First-principles data

When the band of the Si-H stretch of SiH3 bonded to O (the lower in wavenumber of 2 such; one mode per cell) at the reacting site before the step O-H* + O-SiH3* → (O)2SiH2* + H2 (earlier: SiH3(NiPr2) binds at O-H and loses NiPr2 as HNiPr2) on amorphous SiO<sub>2</sub> surface model (OH coverage = 4.1 nm⁻²) (cell covering 1.5 square nanometres) is calculated with PBEsol (remark: not checked against measurements; one small patch, and a learned potential made the glass), the infrared band strength per cell for out-of-plane polarisation is 1.3 km/mol.
We ran PBEsol on the band of the Ge-H stretch of GeH3 bonded to Si (one mode per cell) at the reacting site after the step GeH4(g) → GeH3* + H* (at two bonded surface atoms (bare Si and bare Si)) on otherwise H-terminated Si(110) (cell covering 1.3 square nanometres) (remark: not checked against measurements; the product may have lower forms) and found that its infrared band strength per cell for out-of-plane polarisation is 0.1 km/mol.